According to PET-OMAD-S (machine-learned potential), MgAg2SnS4 (I222) (remark: without LO-TO splitting) has a top optical phonon of 370 cm-1.